DFT results

1. N impurity replacing O at the 180° DW on (010) in the polar o-phase (Pca2_1) of HfO₂, same tetragonal distortion in both domains, no polar-layer offset, q = -1, defect at nonpolar parent coordinates (0.25, 0.75, 0.25), 3-coordinate O site, 106 Å² of DW per defect, DW motion without O leaving its cation tetrahedron: HSE06 on r2SCAN+rVV10 geometries (remark: not checked against measurements) barrier to domain-wall motion in the defect-free reference, same wall area 0.504 eV
2. a vacancy of Pb at the 180° domain wall on (100) in tetragonal PbTiO3, with a and b clamped to SrTiO3, charge -2, defect at (0, 0, 0) of the non-polar parent's cell, one defect per 65 Å² of wall, wall moving held flat: LDA on r2SCAN+rVV10 geometries (remark: not checked against measurements; may not be converged with the cell's length) barrier to domain-wall motion in the defect-free reference, same wall area 0.360 eV
3. La-for-Hf substitution at a (011)-plane 90° domain wall with head-to-tail polarization in the Pca2_1 phase of Hf₀.₅Zr₀.₅O₂, a twin that exchanges b and c, by the operation (a,c,b), cations ordered in planes that alternate along a, charge -1, defect at (0, 0, 0) of the non-polar parent's cell, one defect per 75 Å² of wall, wall moving with oxygen staying in its cation tetrahedron: LDA on r2SCAN+rVV10 geometries (remark: not checked against measurements) barrier to domain-wall motion in the defect-free reference, same wall area 0.088 eV
4. O vacancy at the 180° domain wall on (010) in polar orthorhombic (Pca2₁) HfO₂, locally Pbca wall with tetragonal-mode reversal but no polar-layer shift, moving with O going through the metal plane, one q = +2 defect per 106 Å² of wall, located at (0.25, 0.75, 0.25) in the non-polar parent cell, 3-fold O site: LDA on r2SCAN+rVV10 geometries (remark: not checked against measurements) barrier to domain-wall motion in the defect-free reference, same wall area 1.542 eV
5. Al impurity replacing Hf at the 180° DW on (110) in the polar o-phase (Pca2_1) of Hf₀.₅Zr₀.₅O₂, with the tetragonal pattern reversed and the polar layers in register, cations ordered in planes that alternate along c, charge -1, defect at (0, 0, 0) of the non-polar parent's cell, one defect per 74 Å² of wall, wall moving with oxygen crossing the cation plane: HSE06 on r2SCAN+rVV10 geometries (remark: not checked against measurements; depends on the cell's width) barrier to domain-wall motion in the defect-free reference, same wall area 0.283 eV
6. Ta in place of Hf paired with N in place of O at the 180° domain wall on (010) in polar orthorhombic (Pca21) Hf0.5Zr0.5O2, with the tetragonal pattern kept and the polar layers in register, cations ordered in planes that alternate along c, charge 0, defect at (0, 0, 0) and (0.25, -0.25, 0.25) of the non-polar parent's cell, 3-fold O site, one defect per 53 Å² of wall, wall moving with oxygen staying in its cation tetrahedron: LDA on r2SCAN+rVV10 geometries (remark: not checked against measurements) barrier to domain-wall motion in the defect-free reference, same wall area 0.080 eV
7. Y in place of Zr paired with a vacancy of O at the 180° domain wall on (010) in polar orthorhombic (Pca21) ZrO2, with the tetragonal pattern kept and the polar layers in register, charge +1, defect at (0, 0, 0) and (0.25, -0.25, 0.25) of the non-polar parent's cell, 3-fold O site, one defect per 54 Å² of wall, wall moving with oxygen staying in its cation tetrahedron: HSE06 on r2SCAN+rVV10 geometries (remark: not checked against measurements) barrier to domain-wall motion in the defect-free reference, same wall area 0.041 eV
8. wurtzite AlN, 180° DW, (213̄0) wall plane, V_N at the wall, IDB* domain wall, kink-to-kink distance 2½ cells, step carried by the kinks already present, charge state q = +1, planar defect density of 1 per 123 Å² of wall: HSE06 on r2SCAN+rVV10 geometries (remark: not checked against measurements) barrier to domain-wall motion in the defect-free reference, same wall area 1.497 eV